DFT results

Crystal & Symmetry & Method & Remark & Result \\
\hline
tetragonal CrN$_3$NbZr & No. 107 & PBE & - & volume per atom 10.9 Å^3/atom \\
tetragonal NaNdO$_2$ & No. 141 & PBE & doubtful: the gap is so narrow that the bands may be crossed or inverted & computed band gap 0.12 eV \\